DFT results

formula & symmetry & method & volume [Å³/atom] \\
\hline
Co2Be9B & R3m & r²SCAN & 7.6 \\
Ca2TlIn & Fm-3m & r²SCAN & 28.6 \\
SrTl4Te & Cmcm & PBEsol & 31.9 \\
ScZr2Rh2PtIn3 & Amm2 & LDA & 18.2 \\
Th4TiGe4MoN14 & P-4 & HSE06 & 14.2 \\
Ba2GaO2N & C2/c & r²SCAN & 17.8 \\
Sc4O5 & I4/m & r²SCAN & 11.6 \\
BeSiB2O6 & Fdd2 & r²SCAN & 8.1 \\